DFT results

MgAgZn2Te4 (Ama2) / r²SCAN+SOC (remark: doubtful: it includes the strain energy of another functional's geometry) / E_form: -0.50 eV/atom